DFT results

CoCu2Al7 (P4/mnc), dilute Sc solute by r2SCAN meta-GGA (remark: it replaces Al; with a chemical potential of -0.07 eV for the replaced atom) -> heat of solution from its element -0.54 eV
HfZrO4 (Pc), Mg–Ti defect pair (Mg_Hf–Ti_Hf), long-range-ordered alloy by HSE06 hybrid DFT (remark: the host may rearrange around Mg_Hf(0)) -> binding energy (positive if they attract) (Mg_Hf(0) + Ti_Hf(0) → Mg_Hf–Ti_Hf(0)) 0.37 eV
CaPdAl (010) (Pbcm), terminated by half a layer of Al over Ca by r2SCAN meta-GGA -> work function 3.54 eV
Sr3Mg2Cu2As4 (P-3m1), La substitutional on Sr, Wyckoff position 1a at (0, 0, 0), chemical potentials most favourable to the defect by r²SCAN with HSE06 band edges (remark: further charges may be stable) -> formation energy with Fermi level at valence band top (charge +1) 0.28 eV